| Crystal | Case | Theory | Remark | Result |
|---|---|---|---|---|
| an antiparallel bilayer of GaSe-type AlS on GaS in AbbA CbbC stacking | sites lettered from the bottom, anions in capitals, strained to a common lattice | r2SCAN+rVV10 | not checked against measurements | highest valence-band energy minus the top-side vacuum energy, at 0.20 of the way from the Γ point to the K point -6.192 eV; fraction of the VBM probability density in layer 1 from the bottom 55 %; fraction of the VBM probability density in layer 2 from the bottom 46 %; EC(M) − E_vac,top -4.060 eV; fraction of the CBM probability density in layer 1 from the bottom 6 %; fraction of the CBM probability density in layer 2 from the bottom 94 % |
| monolayer boron phosphide on a polar monolayer of α-In2Se3-type Ga2Se3 | 2×2 on √3×√3 cells, rotated by 30°, the polar layer strained to fit, the polar layer's dipole away from boron phosphide, which lies on its sixfold side | rev-vdW-DF2 with spin-orbit coupling | not checked against measurements | VBM vs. top-side vacuum level at K (supercell, folded BZ) -5.361 eV; fraction of the VBM probability density in layer 1 from the bottom 8 %; fraction of the VBM probability density in layer 2 from the bottom 92 %; conduction band minimum relative to the vacuum above (at 0.11 of the way from M to K in the supercell's folded zone) -4.731 eV; fraction of the CBM probability density in layer 1 from the bottom 98 %; fraction of the CBM probability density in layer 2 from the bottom 2 % |
| a bilayer of H-MoSeTe (Se-Mo-Te from the bottom) in AbA BaB stacking | sites lettered from the bottom, anions in capitals | rev-vdW-DF2 | not checked against measurements | valence-band maximum (VBM) vs. vacuum above the slab -4.441 eV; E_CBM w.r.t. the vacuum above the top surface -3.665 eV |
| a bilayer of GaSe-type Ga2SSe (Se-Ga-Ga-S from the bottom) on SnS2 in AbC AccA stacking | sites lettered from the bottom, anions in capitals, strained to a common lattice | r2SCAN+rVV10 | not checked against measurements | highest valence-band energy minus the top-side vacuum energy, at 0.24 of the way from the Γ point to the K point -6.300 eV; fraction of the VBM probability density in layer 1 from the bottom 7 %; fraction of the VBM probability density in layer 2 from the bottom 93 %; EC(M) − E_vac,top -5.323 eV; fraction of the CBM probability density in layer 1 from the bottom 97 %; fraction of the CBM probability density in layer 2 from the bottom 3 % |
| bilayer of GaSe-type GaInS2 (S-Ga-In-S from the bottom) on SnS2 in AbC AbbA stacking | stacking sequence read from the bottom up, capital letters denote anions, lattice-matched by strain | rev-vdW-DF2 with spin-orbit coupling | not checked against measurements | highest valence-band energy minus the top-side vacuum energy, at 0.28 of the way from the Γ point to the K point -6.660 eV; fraction of the VBM probability density in layer 1 from the bottom 12 %; fraction of the VBM probability density in layer 2 from the bottom 88 %; EC(M) − E_vac,top -5.783 eV; fraction of the CBM probability density in layer 1 from the bottom 96 %; fraction of the CBM probability density in layer 2 from the bottom 4 % |
| a bilayer of GaSe-type Ga2SSe (S-Ga-Ga-Se from the bottom) on ZrS2 in AbC BccB stacking | sites lettered from the bottom, anions in capitals, strained to a common lattice | DFT-LDA | not checked against measurements | valence-band maximum (VBM) vs. vacuum above the slab -5.970 eV; E_CBM w.r.t. the vacuum above the top surface -5.296 eV |
| AlInS3 quintuple layer of α-In2Se3 type (S-In-S-Al-S from the top) | reversed form, fourfold metal above, in the cell of the polar form with fourfold metal below | r²SCAN | not checked against measurements | valence-band maximum (VBM) vs. vacuum above the slab -5.776 eV; E_CBM w.r.t. the vacuum above the top surface -3.714 eV |